First-principles data

When the (001) surface of α-cristobalite GeO2 [P41212] (7.2 Å film) is calculated with PBEsol, the electron affinity χ is 5.9 eV.

When a film with its surfaces parallel to the (001) planes of At4Ba4Pb (about 11 Å thick (on the ordered crystal's own axes)) is calculated with PBEsol, the electron affinity χ is 2.9 eV.

When a 2D form of Br4CrLi [P2/m] (2 layers) is calculated with TASK, the electron affinity χ is 5.8 eV.

We ran r²SCAN+D3(BJ) on a 2D form of ScSe2 [P-1] (2 layers) and found that its electron affinity χ is 4.7 eV.

When the (10-11) face of BaTa2O6 (barium metatantalate) [P-31m] (10.7 Å film) is calculated with HSE06, the electron affinity χ is 2.1 eV.

We ran WC on a film with its surfaces parallel to the (110) planes of CsS3Sn (about 7 Å thick) and found that its electron affinity χ is 3.1 eV.

When a 2D form of HfS3Te3Zr2 [P1] (3 layers) is calculated with r²SCAN+D3(BJ), the electron affinity χ is 5.1 eV.

When the aragonite calcium carbonate(001) surface (11.9 Å film) is calculated with MS-PBEl, the electron affinity χ is 0.6 eV.

We ran rVV10 on a 2D form of HfSe3Sn [P21/m] (2 layers) and found that its electron affinity χ is 4.9 eV.

We ran vdW-DF-cx on the Al3BN2P2(11-20) surface [P3m1] (8.2 Å film) and found that its electron affinity χ is 3.7 eV.

We ran r²SCAN+D3(BJ)+SOC on the Ge3Sn(110) surface [I-42d] (10.4 Å film, hydrogen-capped) and found that its electron affinity χ is 3.6 eV.

We ran r²SCAN on the CaO6PdSe(11-20) surface [P312] (5.0 Å film) and found that its electron affinity χ is 6.0 eV.